DFT results

r2SCAN run on Co₂O₃(211) (Pbcn, orthorhombic), spin-restricted finished: surface energy per unit area = 2.34 J/m2
the Wannier-Mott model (on r²SCAN's masses and permittivity) run on ZnGa₂SnN₄ (I4̄2m, tetragonal) (remark: by the Wannier-Mott model) finished: theoretical exciton binding energy included in the optical gap = 0.03 eV
r²SCAN+U run on CuMnPt2O6 (Cmmm) finished: net magnetization = 0.00 μB per atom
G₀W₀@r²SCAN run on SiC (Cmc2₁, orthorhombic), start: r²SCAN, carriers: holes finished: G0W0 hole effective mass along the lightest direction = 0.67 m_e, G0W0 hole effective mass along the heaviest direction = 11.33 m_e, assured m*_DOS,h (G₀W₀) = 1.64 m_e, G0W0 Fermi surface complexity factor for holes = 1.4, assured hole Fermi-surface complexity factor Nv*K* at the G₀W₀ level = 1.4